First-principles data

Crystal	Symmetry	System	Functional	Remark	Result
free-standing ZrO2 slab (parent phase: non-polar orthorhombic Pbcn, orientation: (100), cation layers: 6)	-	indexed on a 5.0 × 5.6 × 5.2 Å cell, with 2 H2O taken up on each face per 29 Å² cell	one-shot HSE06 on r²SCAN+rVV10 orbitals and geometries	not checked against measurements	energy of the uncleaved crystal above the bulk monoclinic phase (space group P21/c) 108.6 meV per cation
the gas-phase dissociative ionization e⁻ + SiHFCl2 → SiFCl2 + H⁺ + 2 e⁻	-	-	r²SCAN-D4//ωB97X-D3(BJ)	not checked against measurements	thermochemical threshold Eth(0 K) 17.40 eV
α-alumina	-	N on the O site neighboring N on the O site, charge +2, spin 1, about C1 symmetry, nucleus: Al with 5 O at 1.83 to 1.98 Å and 1 N at 2.12 Å, 2.9 Å from the atom with the most spin	DFT-HSE06	the isotropic part lacks core polarization	aluminum-27 A-tensor principal value closest to zero 15.1 MHz; intermediate-magnitude principal value of the ²⁷Al hyperfine tensor 15.3 MHz; principal ²⁷Al hyperfine coupling of largest magnitude 25.5 MHz
Y5Ge4	Cmce, No. 64	r2SCAN structure, axes b < c < a	r²SCAN + Boltzmann transport with a constant mean free path	this method missed its lab check; so anisotropic that a polycrystal's value can lie far from the mean	ordinary Hall coefficient R0 at 295 K in a weak field parallel to a (negative for electron-like carriers) 13.3 ×10⁻¹⁰ m³/C; 295 K ordinary Hall coeff. (low field, B along b, − for electrons, + for holes) 7.93 ×10⁻¹⁰ m³/C; low-field ordinary Hall coeff. (295 K, B ∥ c, n-type negative) 3.54 ×10⁻¹⁰ m³/C; ordinary ⟨RH⟩ (295 K, B → 0, orientation average) 8.27 ×10⁻¹⁰ m³/C
P substituting for Al at the (211) twin boundary in θ-CuAl2	-	substituting for Al 1.9 Å from the boundary plane, one solute atom per 0.74 nm²	DFT-r2SCAN	not checked against measurements; the solute relaxes over 1 Å off that site	E_seg relative to a substitutional site in bulk CuAl2 (negative if bound) -0.34 eV
bixbyite In2O3	Ia-3	N on O's site next to Si on In's site, charge +1, spin 1/2, on the In site with 6 O at a mean 2.19 Å, about C1 symmetry, nucleus: O with 1 Si at 1.68 Å and 2 In at 2.44 to 2.45 Å, 2.86 Å from the atom with the most spin	DFT-HSE06	this charge is never the stable one	¹⁷O A_iso -5.44 MHz; ¹⁷O anisotropic HFCC A_aniso (A∥ = A_iso + 2A_aniso) -4.44 MHz; ¹⁷O quadrupolar coupling constant CQ -4.62 MHz; nuclear quadrupole coupling asymmetry η 0.53; spin density integrated over the atom's Voronoi cell 0.024 electrons; site-projected net spin of s character (PAW sphere) 0.001 electrons
amorphous In-Ga mixed oxide with a molar In-to-Ga ratio of 3:1	-	In atom (neighbours O at 2.17, 2.24, 2.24, 2.24 and 2.31 Å; nearest metal Ga at 2.96 Å; 1.95 Å from the defect) with the most spin in its sphere at an O vacancy holding one H (charge 0; as H on metal; the missing O was bonded to 4 In; nearest metals In at 1.9 Å, In at 2.0 Å, In at 2.4 Å, In at 3.8 Å and In at 3.8 Å)	LAK on r²SCAN geometries	not checked against measurements; a learned potential made the glass; it may ionize in a larger cell; the isotropic part lacks core polarization; this form is never the stable one in HSE06	isotropic hyperfine constant A_iso of ¹¹⁵In 4155 MHz; ¹¹⁵In HFCC (smallest-magnitude principal component) 4080 MHz; principal value of A(¹¹⁵In) with the second-largest magnitude 4082 MHz; ¹¹⁵In hyperfine interaction along the principal axis of strongest coupling 4302 MHz
CH3C(C)(CH2)NH2* → CH3C(C)NH2* + CH2* on Co(0001)	-	-	rev-vdW-DF2	this method missed its lab check	barrier height from the adsorbed reactant to the transition state 0.40 eV
reaction AlH(Cp)* → Al(Cp)* + H* on Al-terminated γ-TiAl(110)	-	-	optB88-vdW//rev-vdW-DF2	the same calculation in rev-vdW-DF2 missed its lab check	barrier height from the adsorbed reactant to the transition state 0.51 eV
isolated neutral Nb–Ir atom pair	-	lowest electronic state found, spin-unrestricted	scalar-relativistic r²SCAN	-	Nα − Nβ at R = 0.45 Å 4; Nα − Nβ at R = 0.5 Å 4; Nα − Nβ at R = 0.6 Å 4; Nα − Nβ at R = 0.7 Å 4; Nα − Nβ at R = 0.8 Å 2; Nα − Nβ at R = 0.9 Å 2
the gas-phase reaction cyclo[C(CH2CH3)CH2CH2CHCHCH] → cyclo[C(CH2)CH2CH2CHCHCH] + CH3	-	-	a collision-limit estimate on ωB97M-V//PBE0-D3(BJ) with Lindemann falloff	not checked against measurements	log10 of the upper limit to the rate constant in s⁻¹ at 300 °C in 100 Pa of N2 -7.4
wurtzite ZnO	P63mc	Sn on Zn's site, charge +2, no free-carrier scattering, 1e20 defects/cm³	PBEsol (partly with r²SCAN force constants) + T-matrix and Boltzmann transport	the same calculation in r2SCAN missed its lab check on dopants that give free carriers; the defect's scattering is probably a little low; the change in the bonds probably reaches beyond the atoms calculated; the longest shear waves are probably too slow	avg. phonon-defect scattering rate (ΔIFC only, f = 0.5 THz) 0.044 ns⁻¹; avg. phonon-defect scattering rate (ΔIFC only, f = 1 THz) 0.56 ns⁻¹
MnP-type NiSi	Pnma	Y on Ni's site	DFT-r2SCAN	not checked against measurements	relaxation volume ΔV_rel 22.6 Å^3; formation energy sensitivity to equibiaxial tensile strain in the (001) plane, ∂E_form/∂ε -127 meV/%; strain derivative of the defect formation energy under uniaxial tension along [100] -31 meV/%
amorphous InGaZnO_x (In/Ga/Zn molar ratio 2/2/1)	-	O atom (bonded to 2 In, 1 Ga and 1 Zn; 3.61 Å from the defect) at interstitial H (charge -1; as a hydroxyl; nearest metals Ga at 2.4 Å, In at 2.6 Å, In at 2.6 Å, In at 2.6 Å and In at 2.9 Å)	DFT-r2SCAN	such values missed their lab check; a learned potential made the glass; it may ionize in a larger cell; metals trap two of the electrons, and in HSE06 such forms are almost never as stable as charge +1	oxygen-17 quadrupolar coupling C_Q -2.33 MHz; asymmetry parameter of the nuclear quadrupole interaction 0.36
a-Si3N4 slab terminated by NH2 (4.3 nm⁻²) and NH (4.3 nm⁻²)	-	reaction RuO4 → RuO4* (in which the surface's Si-N bond parts) at a full inhibitor layer of pivalic acid (bound by tBuCOOH + NH2* → C5H9O2* + NH3; 3.4 per nm²), less one molecule per cell,, 1.16 nm² cell, gas at 10 Pa	transition-state theory on optB88-vdW//r²SCAN+rVV10	not checked against measurements; from a constrained structure, not a true saddle; its edge-sharing tetrahedra may be unusually reactive; one patch of a glass that a learned potential made; the slab has a lower form; with estimated vibrations	log10 of the first-order rate constant for reaction of the adsorbed species, in s⁻¹, at 250 °C -51.1
dissociative ionization of gaseous ZnCl(OSiH3) by electron impact to give ZnCl, rearranged SiH3O⁺ and 2 outgoing electrons	-	-	r²SCAN-D4//ωB97X-D3(BJ)	not checked against measurements	thermochemical threshold Eth(0 K) 10.57 eV
tetragonal magnesium fluoride	-	H at an interstitial site, with the pure elements as reservoirs	DFT-HSE06	not checked against measurements	defect formation energy at mid-gap 1.03 eV; energetically most favorable charge state, Fermi level halfway between VBM and CBM 1 e; defect formation energy ΔHD,q (q = +1, EF = EV) -3.70 eV; defect formation energy ΔHD,q (q = -1, EF = EV) 9.86 eV
diamond cubic silicon	-	vanadium at an interstitial site, charge +1, spin 2, about D2d symmetry, nucleus: Si with 4 Si at 2.35 to 2.36 Å, 6.1 Å from the atom with the most spin, mean of 8 alike	DFT-HSE06	the ground state is unsure; the isotropic part lacks core polarization	isotropic hyperfine interaction with the ²⁹Si nucleus -1.46 MHz; anisotropic ²⁹Si hyperfine constant b (A∥ = a + 2b) -0.18 MHz
an O vacancy with added H near the interface of amorphous Al2O3 on amorphous InGaZn4O7	-	0.7 Å into the amorphous Al2O3 from interface 1	HISS	one site in one model; includes a wider rearrangement of the stack; a lower structure may be missing; the passivant doesn't stay bonded at the defect; its depth differs with its charge; not checked against measurements	reaction energy of passivation with H2 as the atomic reservoir, EF at midgap of amorphous InGaZn4O7 (negative if exothermic) -2.15 eV
GaAs (space group F-43m) doped with 8.1×10²⁰ cm⁻³ Si occupying 3.7% of the As sublattice	-	periodic array of neutral dopants, at the undoped r2SCAN lattice, no spin-orbit coupling	DFT-r2SCAN	the same calculation in HSE06 missed its lab check	calculated doping-induced change in the separation of the host-like conduction and valence band edges -0.036 eV
C2H6 adsorbed on bare bixbyite Y2O3(111)	-	coverage 0.52 per nm², intact	r²SCAN+rVV10	-	adsorption energy (negative if bound) -0.50 eV
amorphous InGaZnO4	-	O atom (bonded to 2 In and 1 Zn at 1.91 to 2.11 Å), defect-free, quenched sample 4	DFT-r2SCAN	such values missed their lab check; a learned potential made the glass	oxygen-17 quadrupolar coupling C_Q 3.35 MHz; asymmetry parameter of the nuclear quadrupole interaction 0.39
Σ59 (7-13)[11-2] symmetric tilt grain boundary in CsCl-type RhAl	-	-	DFT-r2SCAN	-	minimum Al–Al separation 2.58 Å; minimum Al-Rh distance 2.40 Å; minimum Rh–Rh separation 2.49 Å
atomic H adsorbed on Mo(110) precovered with 1.1 PhEt per nm²	-	1.75 nm² cell, PhEt: ethylbenzene	optB88-vdW//rev-vdW-DF2	the same calculation in rev-vdW-DF2 missed its lab check on clean surfaces	formation energy w.r.t. H2 gas -0.67 eV
the reaction CH2CHCH* → CHCHCH* + H* on Rh(211)	-	-	rev-vdW-DF2	not checked against measurements	reaction energy with each species adsorbed separately -0.28 eV
cubic gallium arsenide	-	F on the As site, neutral, F relaxed off the site, like an interstitial beside a vacancy, 1e20 defects/cm³	HSE06 (partly with r²SCAN force constants) + T-matrix and Boltzmann transport	the same calculation in r2SCAN missed its lab check	thermal conductivity (lattice part, 200 K) 27.3 W/mK; thermal conductivity (lattice part, 400 K) 16.8 W/mK; thermal conductivity (lattice part, 600 K) 12.4 W/mK
α-cristobalite SiO2(101) surface with 4.9 single silanol groups per nm²	-	gain peak (mostly the O-H stretch of weakly hydrogen-bonded OH bonded to Si; the higher in wavenumber of 2 such) in the infrared difference spectrum (after less before, reacting groups only, field normal to the surface, 20 cm-1 line width) of the step O-H* + HfCl4 → O-HfCl3* + HCl, 1.6 nm² cell	r²SCAN+rVV10	such values missed their lab check in r2SCAN+rVV10; the product may have lower forms	harm. freq. 3777 1/cm
Sn4Pt	Ccce, No. 68	r2SCAN structure, axes c < a < b	DFT-HSE06	-	ballistic conductance per unit area across the (111) plane 0.293 ×10¹⁵ S/m²
gas-phase reaction [InCl2(OMe)]2 → 2 InCl2(OMe)	-	-	a collision-limit estimate on PBE0-D3(BJ)	not checked against measurements	upper bound on log10(k∞/s⁻¹) at 200 °C -4.6; upper bound on log10(k∞/s⁻¹) at 300 °C -0.2; upper bound on log10(k∞/s⁻¹) at 400 °C 2.8
InP	F-43m	P vacancy at the intrinsic stacking fault on (111), charge +1	PBEsol on rescaled r²SCAN geometries (VASP)	not checked against measurements; the reference site may not be converged; a lower structure may be missing; uncertain by about 0.005 eV from the potential step across the fault	dopant segregation energy at the site closest to the fault plane, taken from the side of the polar fault with the lower dopant energy, negative values meaning segregation is favored -0.056 eV
aqueous [Ca(H3SiO4)(H2O)6]⁺	-	pentagonal bipyramidal, singlet, ligand bound by 1 O, protonated at O ×3; ligand, in any protonation state: silicate	B3LYP-D4/C-PCM with no outer waters	-	internuclear distance between the most positively charged H and the O bonded to it 0.969 Å; zero-point vibrational energy 499.8 kJ mol⁻¹; coordination number of Ca 7
gaseous HfF4(C2H4)	-	-	PBE0-D3(BJ)	-	electric dipole moment 3.01 D; orbital energy of the HOMO -9.25 eV; calculated frontier orbital energy gap 7.86 eV; zero-point energy (ZPE) 160.7 kJ mol⁻¹; absolute entropy at 298 K (standard state) 428 J/(mol K); strongest IR band position (harmonic) 639 1/cm